Simulation summary

formula & space group & system & theory & remark & result & measured \\
\hline
(100)-oriented monoclinic Pd$_2$HgCoO$_4$ surface & No. 12 & 11.8 Å thick & DFT (LDA) & - & N(E) within ~0.2 eV of E$_F$ 0.523 states/eV per atom & - \\
rhombohedral InGaAsSb & No. 160 & - & MACE-MPA-0 (machine-learned potential) & - & atomic volume 30 Å3/atom & - \\
Na2H8AsPO10 & Pm & - & SevenNet-0+D3(BJ) (machine-learned potential) & - & formation energy per atom -1.5 eV atom⁻¹ & - \\
(101)-oriented tetragonal W$_4$Mo$_3$ surface & No. 139 & 9.3 Å thick & DFT (LDA) & - & theoretical band gap 0.0 eV & - \\
AuBe & P213 & (001) surface, 7.0 Å film & DFT-r2SCAN & - & N(E) within ~0.2 eV of E$_F$ 0.288 states/eV per atom & - \\
hexagonal HgZn$_2$S$_3$ & No. 186 & point defect Hg$_\text{S}$ (q = 0) (next to 4 Zn), 36-atom host supercell & DFT-PBE & - & theoretical width of the largest electronic gap close to E$_F$ 0.853 eV; theoretical E$_{LUMO}$ − E$_{HOMO}$ 0.000 eV & - \\
monoclinic CoIrNi$_2$Si$_4$ & No. 11 & - & DFT-PBEsol & - & theoretical band gap 0.0 eV & - \\
trigonal Zn$_4$SSe$_2$Te & No. 156 & point defect V$_\text{Te}$ (q = 0), 32-atom host supercell & DFT-PBE & - & theoretical width of the largest electronic gap close to E$_F$ 0.806 eV; theoretical E$_{LUMO}$ − E$_{HOMO}$ 0.806 eV & - \\
(10-10)-oriented hexagonal CdZn$_2$Se$_3$ surface & No. 186 & 10.6 Å thick & DFT-PBEsol & - & surface energy 0.3 J/m2 & - \\
orthorhombic CoPt$_2$Ni & No. 65 & point defect Fe$_\text{Co}$, 25% Fe doping & LDA (VWN) & - & N(E) within ~0.4 eV of E$_F$ 1.308 states/eV per atom; spin polarization near the Fermi level -36.40 %; total magnetic moment per cell 13.88 μB; largest atomic spin magnetic moment 2.930 μB & - \\
triclinic Hg$_2$MgZn$_3$Se$_6$ & No. 1 & - & RPBE & - & hole effective mass (harmonic mean over directions) 0.179 m₀; enthalpy of mixing ΔH$_{mix}$ from the Imm2 end members HgZn$_2$Se$_3$ and HgMg$_2$Se$_3$ 1.357 meV atom⁻¹ & - \\
TaNbGa6 & P4/mmm & Cd substituting for Ga (next to 8 Ga and 4 Ta), 1 in 24 & DFT-r2SCAN & - & N(E) within ~0.4 eV of E$_F$ 0.178 states/eV per atom & - \\
monoclinic Sn$_3$S$_4$Se$_2$ & No. 12 & - & DFT-PBE & - & theoretical band gap 0.8 eV & - \\
PbCdSnTeSe2 & Cm & - & DFT-PBE & doubtful: it includes the strain energy of another functional's geometry & enthalpy of mixing ΔH$_{mix}$ from the Cm end members PbCdSnTe$_3$ and PbCdSnSe$_3$ 9.282 meV atom⁻¹ & - \\
SrC2N2S2 & C2/c & Ca substituting for Sr, 1 in 4 & HSE06@PBE & - & theoretical width of the largest electronic gap close to E$_F$ 4.807 eV; theoretical E$_{LUMO}$ − E$_{HOMO}$ 4.807 eV & - \\
rhombohedral HfNbCN & No. 160 & point defect O$_\text{i}$ (q = 0), 28-atom supercell, referenced to the pure elements & DFT-r2SCAN & doubtful & defect formation energy 0.0 eV & - \\
Ba4ScSbTa2O12 & P4/mmm & - & revPBE & - & N(E) within ~0.4 eV of E$_F$ 0.123 states/eV per atom & - \\
monoclinic Mo$_2$S$_3$Se & No. 6 & 2D sheet, layer count 1 & rev-vdW-DF2 & doubtful & IP 5.8 eV & - \\
Co4GeSi3 & R3 & Pt substituting for Co (next to 6 Co, 1 Ge and 6 Si), 6.25% Pt & DFT-PBEsol & - & lattice constant a 6.283 Å; c-axis lattice parameter 7.776 Å; mean distance between the dopant and its 13 nearest neighbours 2.614 Å; atomic volume change ΔΩ/Ω$_0$ 1.995 % & - \\
tetragonal Zr$_3$GeO$_8$ & No. 121 & point defect Ge$_\text{Zr}$ (q = 0) (8-fold site), 24-atom supercell, referenced to the pure elements & SCAN & doubtful: it includes the strain energy of another functional's geometry & defect formation energy 9.1 eV & - \\
LiSr3AsO6 & R-3c & - & DFT-PBEsol & - & stiffness matrix element C33 194.7 GPa; stiffness matrix element C44 47.52 GPa; highest Gamma-point phonon wavenumber of the calculated cell 648.0 cm^-1; Voigt-Reuss-Hill Poisson ratio ν$_{VRH}$ 0.268; isotropic aggregate V$_P$ 6.056 km s⁻¹; v$_t$ (polycrystal) 3.409 km s⁻¹ & - \\
Ga$_2$TeSe & - & point defect Ga$_\text{Se}$ (q = 0) in a sheet, 36-atom host supercell & HSEsol & doubtful: the step to a band edge, which was taken from another method's bands, may not hold here & EA 4.9 eV & - \\
TaIrTe$_4$ & - & 2D sheet & DFT-HSE06 & - & EA 4.5 eV & - \\
TaIrSi2 & Pmn21 & (100) surface, 10.3 Å film & revPBE & doubtful: it includes the strain energy of another functional's geometry & surface energy 1.3 J/m2 & - \\
Hf$_2$ZrSeS$_5$ & - & point defect Hf$_\text{Zr}$ (q = 0) in a sheet, 36-atom supercell, referenced to the pure elements & PET-OMAD-S (machine-learned potential) & - & defect formation energy 0.0 eV & - \\
NiIBr & - & sheet & DFT-PBE & - & largest atomic spin magnetic moment 1.300 μB & - \\
B1 AlN & - & - & MACE-MPA-0 (machine-learned potential) & - & isotropic aggregate V$_P$ 11.52 km s⁻¹; v$_t$ (polycrystal) 7.357 km s⁻¹; Debye temperature (elastic) 1190 K & AlN (P63mc): longitudinal speed of sound 10800 m/s, Debye temperature 1150 K (298 K); AlN (wurtzite, P63mc): transverse speed of sound 6333 m/s \\
Ag3Pd & Pm-3m & - & MACE-MPA-0 (machine-learned potential) & - & atomic volume 17 Å3/atom & - \\
tetragonal La$_2$Y$_2$ScAl$_3$O$_{12}$ & No. 81 & - & DFT-PBEsol & - & atomic volume 11 Å3/atom & - \\
Pt4CuAl10 & I4/mmm & neutral Al vacancy (site 2 of 3), 30-atom cell, from the pure elements & PET-MAD-S 1.6 (machine-learned potential) & - & defect formation energy 2.6 eV & - \\
orthorhombic Hf$_4$Al$_3$ & No. 65 & point defect Cd$_\text{Al}$, 1 of 12 replaced & DFT-PBEsol & - & lattice constant a 5.330 Å; lattice constant b 9.213 Å; c-axis lattice parameter 5.348 Å; mean distance between the dopant and its 12 nearest neighbours 2.939 Å; atomic volume change ΔΩ/Ω$_0$ 0.552 % & - \\
orthorhombic TlI & No. 63 & 2D sheet, 2L & rev-vdW-DF2 & - & EA 3.0 eV & TlI (Cmcm): electron affinity 3 eV \\